When the band of the Si-O stretch of OH bonded to Si (mixed with the bend of OH bonded to Si; motion of the slab's own bonds; 8 modes per cell) at the reacting site before the step O-H* + SiPh(OMe)3 → O-SiPh(OMe)2* + MeOH on α-cristobalite SiO2(101) surface with 4.9 single silanol groups per nm² (1.6 nm² cell) is calculated with DFT (PBEsol) (remark: not checked against measurements), the IR intensity per cell from the dynamic dipole normal to the surface is 510 km/mol.